Computed values

compound  symmetry  theory  G [GPa]  elastic modulus [GPa]  expt.
BeC<sub>2</sub>Sc<sub>2</sub>  I4/mmm  r2SCAN  64  164  -
F<sub>3</sub>Nb<sub>2</sub>O<sub>3</sub>  C2/c  r2SCAN+rVV10  66  173  -
ErHg<sub>2</sub>In  Fm-3m  r2SCAN  19.4  53.3  -
Al<sub>2</sub>N<sub>4</sub>O<sub>3</sub>Si<sub>2</sub>W  P3m1  r2SCAN  63  157  -
BiCsRbSb  P2<sub>1</sub>2<sub>1</sub>2<sub>1</sub>  r2SCAN+rVV10  6  15  -
Cu<sub>3</sub>Ga<sub>3</sub>Zn  R-3m  r2SCAN  29  80  -
Al<sub>2</sub>O<sub>3</sub>  Cm  r2SCAN  89  221  Al2O3 (phase not stated): shear modulus 152 GPa (ceramic, 298 K, 99.5% Al2O3), Young's modulus 380 GPa (fiber)
NbB12  Fm-3m  r2SCAN  204  478  -
LaBi2  C2/m  r2SCAN  24  62  -
CaMg<sub>2</sub>N<sub>2</sub>  P-3m1  r2SCAN  82  198  -
N<sub>8</sub>Nb<sub>3</sub>TiY<sub>2</sub>  Cm  r2SCAN  150  372  -
MgSb<sub>2</sub>  I4<sub>1</sub>22  r2SCAN  15  38  -